Simulation summary

1. pristine Mo(110), reaction MoO2Cl2 → MoO2Cl* + Cl* at a full inhibitor layer of acetylacetone (enol) (bound by Hacac → C5H7O2* + ½ H2; 3.3 per nm²), less one molecule per cell,, surface cell area 1.54 nm², p = 10 Pa: transition-state theory on rev-vdW-DF2//r²SCAN+rVV10 (remark: not checked against measurements; from a constrained structure, not a true saddle; its electronic state is in doubt; the product can fall back, so it assumes a further step that takes 1 s; with estimated vibrations) log10 of net reaction events per site per second at 250 °C, disregarding competing reactions -4.3, log10 of net reaction events per site per second at 400 °C, disregarding competing reactions -3.3, log10 of net reaction events per site per second at 550 °C, disregarding competing reactions -2.7